First-principles data

| Compound | Symmetry | Functional | Result | experimental value |
|---|---|---|---|---|
| orthorhombic ClI<sub>2</sub>Na<sub>3</sub> | Immm | r²SCAN+rVV10 | m*<sub>h</sub>,a 0.43 mₑ; m<sub>h</sub>* (∥ b) 2.9 mₑ; m<sub>h</sub>* (∥ c) 20 mₑ | - |
| monoclinic CsNbS<sub>3</sub> | P2<sub>1</sub>/m | r²SCAN+rVV10 | energy above the hull (EAH) 8 meV/atom; cohesive energy 4.68 eV per atom; mass density 3.71 g cm⁻³ | - |
| tetragonal AsLa<sub>4</sub>S<sub>3</sub> | I4/mmm | r²SCAN+rVV10 | plasma energy 4.94 eV; r.m.s. Fermi speed 7.36 ×10⁵ m/s; ρ·λ 15.2 ×10⁻¹⁶ Ω m²; lowest Drude plasma frequency 4.77 eV; plasma frequency along the direction where it is highest 5.02 eV; resistivity × MFP along the best axis 14.6 ×10⁻¹⁶ Ω m² | - |
| monoclinic BeCrKO<sub>3</sub> | P2<sub>1</sub>/m | r²SCAN+U | energy above the hull (EAH) 36 meV/atom; mass density 3.42 g cm⁻³ | - |
| anatase-type O<sub>2</sub>Sn | - | HSE06 | calculated band gap E<sub>g</sub> 3.39 eV | O2Sn (rutile, P42/mnm): band gap 3.7 eV (0 K) |
| monoclinic P<sub>6</sub>Sc<sub>5</sub>Zr | C2/m | r²SCAN | lightness in the CIE L*a*b* color space 71; redness (a*) -1; CIELAB yellow-blue coordinate b* 1; C* (CIELAB color) 2 | - |
| orthorhombic IrMg<sub>2</sub>P | Amm2 | r²SCAN | plasma energy 4.68 eV; r.m.s. Fermi speed 6.12 ×10⁵ m/s; ρ·λ 15.5 ×10⁻¹⁶ Ω m²; lowest Drude plasma frequency 3.94 eV; plasma frequency along the direction where it is highest 5.70 eV; resistivity × MFP along the best axis 11.7 ×10⁻¹⁶ Ω m² | - |
| monoclinic C<sub>22</sub>H<sub>26</sub>CdN<sub>4</sub>O<sub>6</sub> | C2 | r²SCAN+rVV10 | electron occupation of the 2p subshell per nitrogen atom 3.9; normalized first moment of the occupied N 2p projected density of states about the VBM -4.90 eV; electron occupation of the 1s subshell per hydrogen atom 0.6; normalized first moment of the occupied H 1s projected density of states about the VBM -5.45 eV; electron occupation of the 4d subshell per cadmium atom 10; normalized first moment of the occupied Cd 4d projected density of states about the VBM -6.19 eV | - |
| monoclinic N<sub>6</sub>Na<sub>3</sub>Np<sub>2</sub>Pa | C2/m | r²SCAN | electron occupation of the 5f subshell per neptunium atom 3.8; normalized first moment of the occupied Np 5f projected density of states about the VBM -1.22 eV; electron occupation of the 2p subshell per nitrogen atom 3.8; normalized first moment of the occupied N 2p projected density of states about the VBM -2.75 eV | - |
| tetragonal Al<sub>2</sub>O<sub>6</sub>W | P4<sub>2</sub>/mnm | r²SCAN + spin-orbit coupling | r²SCAN bandgap including SOC 2.00 eV | - |
| monoclinic Ba<sub>4</sub>NiO<sub>30</sub>Ta<sub>10</sub> | C2 | r²SCAN+U | net magnetization 0.04 Bohr magnetons per atom | - |
| tetragonal Br<sub>10</sub>O<sub>4</sub>Pb<sub>9</sub> | P4/n | r²SCAN+rVV10 | electron density-of-states effective mass 1.7 mₑ; effective density of states for electrons at T = 300 K 5.4e+19 per cm³; energy separation between the two lowest conduction bands 0.00 eV; effective hole mass 3.4 mₑ; m<sub>h</sub>* (DOS) 4.6 mₑ; valence-band effective DOS at 300 K 2.4e+20 per cm³ | - |
| tetragonal Ni<sub>5</sub>TiZn<sub>4</sub> | P4/mmm | r²SCAN | E<sub>f</sub> -0.28 eV per atom | - |
| monoclinic As<sub>4</sub>HfNi<sub>3</sub>PdTiZr | Pm | r²SCAN | electron occupation of the 4p subshell per arsenic atom 3.8; occupied As 4p band center relative to the Fermi level -4.38 eV | - |
| tetragonal Au<sub>2</sub>BiMg<sub>2</sub> | P4/mbm | r²SCAN | (ρλ)_max (worst transport axis) 14.8 ×10⁻¹⁶ Ω m² | - |
| tetragonal CsEuI<sub>3</sub> | P4/mbm | r²SCAN+rVV10 | average electron effective mass 0.63 mₑ | - |
| Pd5As | C2/m | r²SCAN | C<sub>44</sub> 63.4 GPa; C<sub>55</sub> 34.2 GPa; C<sub>66</sub> 50.1 GPa; C<sub>15</sub> 2.0 GPa; C<sub>25</sub> 16.2 GPa; C<sub>35</sub> -2.2 GPa | - |
| rhombohedral O<sub>9</sub>Ra<sub>3</sub>Y<sub>4</sub> | R32 | r²SCAN | calculated band gap E<sub>g</sub> 3.58 eV | - |
| trigonal AsPSb<sub>2</sub>Ti<sub>4</sub> | P-3m1 | r²SCAN | spectral position of the reflectivity minimum 620 nm; reflectance at the dip minimum 45 % | - |
| trigonal ErNiNpO<sub>6</sub> | P-31c | r²SCAN+U shifted to the HSE06 gap | refractive index in the long-wavelength limit 2.22; electronic dielectric constant 4.93; refractive index at 589 nm 2.34; long-wavelength refractive-index anisotropy 0.128; birefringence at 589 nm 0.159; direct absorption edge (α = 1 μm⁻¹) 2.55 eV | - |
| monoclinic Ni<sub>3</sub>ScZn<sub>9</sub> | C2/m | r²SCAN | interband part of Im ε(ω) at a photon energy of 0.5 eV 156; interband part of Im ε(ω) at a photon energy of 0.75 eV 66; interband part of Im ε(ω) at a photon energy of 1 eV 35; interband part of Im ε(ω) at a photon energy of 1.25 eV 22; interband part of Im ε(ω) at a photon energy of 1.5 eV 19; interband part of Im ε(ω) at a photon energy of 2 eV 18 | - |
| tetragonal CuMnPt<sub>14</sub> | P4/mmm | r²SCAN | Mn-3d N(E<sub>F</sub>) per eV per Mn atom 0.28; Pt-5d N(E<sub>F</sub>) per eV per Pt atom 1.23; Cu-3d N(E<sub>F</sub>) per eV per Cu atom 0.33 | - |
| tetragonal CuIn<sub>2</sub>Rh<sub>4</sub>Sc | P4/mmm | r²SCAN | C<sub>11</sub> 283 GPa; C<sub>12</sub> 99.5 GPa; C<sub>13</sub> 142 GPa; C<sub>33</sub> 242 GPa; C<sub>44</sub> 91.5 GPa; C<sub>66</sub> 48.2 GPa | - |
| monoclinic GeScSe<sub>3</sub>Tl | P2<sub>1</sub>/m | r²SCAN+rVV10 | average Bader charge of Tl 0.60 e; average Bader charge of Sc 1.79 e; average Bader charge of Ge 0.59 e; average Bader charge of Se -0.99 e | - |
| Rh3PtIn4 | I4/mmm | r²SCAN | (ρλ)_max (worst transport axis) 25.0 ×10⁻¹⁶ Ω m² | - |
| CdZn2AsI3 | Pm | r²SCAN+rVV10 shifted to the HSE06 gap | calculated optical absorption onset relative to E<sub>g</sub> 0.11 eV; direct absorption edge (α = 10 μm⁻¹) 3.34 eV; direct absorption coefficient at 589 nm 0.00 per μm; maximum theoretical PV efficiency for a 0.5-micrometer-thick absorber (direct absorption only) 13.4 % | - |
| tetragonal Ge<sub>2</sub>SbSr<sub>2</sub> | P4/mbm | r²SCAN+rVV10 | spectral position of the reflectivity minimum 420 nm; reflectance at the dip minimum 42 % | - |
| orthorhombic Cu<sub>2</sub>O<sub>5</sub>Sr<sub>2</sub> | Ima2 | r²SCAN | electric field gradient V<sub>zz</sub> at Sr -4.29 ×10²¹ V/m²; η<sub>Q</sub>(Sr) 0.40; absolute value of eQV_zz/h at the strontium nucleus 31.6 MHz; highest zero-field quadrupole resonance frequency of the Sr nuclei 5.20 MHz | - |
| AgIn3 | Pm-3m | r²SCAN | average Bader volume per Ag atom 22.8 Å^3; average Bader volume per In atom 26.1 Å^3 | - |
| orthorhombic In<sub>2</sub>Pd<sub>8</sub>Se | Immm | r²SCAN | average Bader volume per Pd atom 16.9 Å^3; average Bader volume per In atom 14.9 Å^3; average Bader volume per Se atom 15.6 Å^3 | - |
| monoclinic Mn<sub>2</sub>O<sub>7</sub>Ta<sub>2</sub> | C2/m | r²SCAN+U | average Bader charge of Mn 1.59 e; average Bader charge of Ta 2.92 e; average Bader charge of O -1.29 e | - |
| tetragonal CoMnS<sub>2</sub> | P-4m2 | r²SCAN+rVV10 | μ_Co -2.04 μB; μ_Mn 3.83 μB; μ_S -0.04 μB | - |